* non-crystalline SrTiO$_3$, reaction Ti-O + H2O → Ti-OH + H-O of one molecule with one Ti-O bond, at one 1.83 Å bond picked as typical, with the attacked Ti bonded to 5 O, and the leaving O to 2 Ti and 2 Sr at angles of 90°, 94° and 129° to the bond: rev-vdW-DF2 on r2SCAN+rVV10 geometries (remark: not checked against measurements; a learned potential made the glass; other bonds change too; the search is unsure in glasses with a metal) energy of the molecule beside the bond before it reacts (relative to the free gas and the empty glass) -0.01 eV